DFT results

c-BN, Cr$_{\mathrm{B}}$ defect, charge -2, spin 5/2, about Td symmetry, nucleus: N with 4 B at 1.56 to 1.57 Å, 4.69 Å from the atom with the most spin, mean of 4 alike by hybrid DFT (HSE06) -> isotropic part of the nitrogen-14 hyperfine tensor 0.65 MHz, axial part b of the ¹⁴N hyperfine interaction (A∥ = a$_{iso}$ + 2b) 0.04 MHz, C$_{Q}$(¹⁴N) 0.06 MHz, spin density integrated over the atom's Voronoi cell 0.001 electrons, s contribution to the site's PAW-sphere spin magnetisation 0.001 electrons
wurtzite GaN, nearest-neighbor Zn$_{\mathrm{Ga}}$–F$_{\mathrm{N}}$ pair, charge 0, spin 1/2, about C1 symmetry, nucleus: N with 4 Ga at 1.94 to 1.96 Å, 1.96 Å from the atom with the most spin, the higher in isotropic coupling's size of 2 such by hybrid DFT (HSE06) (remark: this charge is never the stable one) -> isotropic part of the nitrogen-14 hyperfine tensor 29.4 MHz, axial part b of the ¹⁴N hyperfine interaction (A∥ = a$_{iso}$ + 2b) 2.84 MHz, C$_{Q}$(¹⁴N) -0.08 MHz, spin density integrated over the atom's Voronoi cell 0.065 electrons, s contribution to the site's PAW-sphere spin magnetisation 0.010 electrons, N$_{p}$↑ − N$_{p}$↓ in the atom's PAW sphere 0.037 electrons
wurtzite AlN [P63mc], S on N's site next to Zr on Al's site, charge +1, spin 1/2, about Cs symmetry, nucleus: N with 3 Al at 1.85 to 1.87 Å and 1 Zr at 2.13 Å, 2.13 Å from the atom with the most spin by r2SCAN on HSE06 geometries (remark: in a test radical the isotropic part was over 25% off the all-electron value) -> isotropic part of the nitrogen-14 hyperfine tensor 1.60 MHz, axial part b of the ¹⁴N hyperfine interaction (A∥ = a$_{iso}$ + 2b) 2.22 MHz
monoclinic HfO2 [P21/c], Ti on Hf's site next to interstitial N, charge +2, spin 1/2, about C1 symmetry, nucleus: N with 2 O at 1.35 to 1.36 Å, 3 Hf at 2.43 to 2.93 Å and 1 Ti at 2.59 Å, part of the defect and with the most spin by DD-PBE0 on HSE06 geometries -> isotropic part of the nitrogen-14 hyperfine tensor 42.8 MHz, axial part b of the ¹⁴N hyperfine interaction (A∥ = a$_{iso}$ + 2b) 42.4 MHz, C$_{Q}$(¹⁴N) 5.11 MHz, spin density integrated over the atom's Voronoi cell 0.673 electrons
β-Si$_{3}$N$_{4}$ [P6$_{3}$/m, no. 176], Ag$_{\mathrm{i}}$ defect, charge 0, spin 1/2, about C3h symmetry, nucleus: N with 3 Si at 1.75 to 1.77 Å and 1 Ag at 2.53 Å, 2.53 Å from the atom with the most spin, mean of 3 alike by PBEsol on HSE06 geometries -> isotropic part of the nitrogen-14 hyperfine tensor 11.7 MHz, axial part b of the ¹⁴N hyperfine interaction (A∥ = a$_{iso}$ + 2b) 2.93 MHz, C$_{Q}$(¹⁴N) -1.84 MHz, spin density integrated over the atom's Voronoi cell 0.062 electrons
sinoite (Si$_{2}$N$_{2}$O), nearest-neighbor N$_{\mathrm{O}}$–B$_{\mathrm{Si}}$ pair, charge +1, spin 1/2, about C1 symmetry, nucleus: N with 3 Si at 1.66 to 1.75 Å, 2.99 Å from the atom with the most spin by PBEsol on HSE06 geometries -> isotropic part of the nitrogen-14 hyperfine tensor 1.65 MHz, axial part b of the ¹⁴N hyperfine interaction (A∥ = a$_{iso}$ + 2b) 1.30 MHz, C$_{Q}$(¹⁴N) -1.95 MHz, spin density integrated over the atom's Voronoi cell 0.023 electrons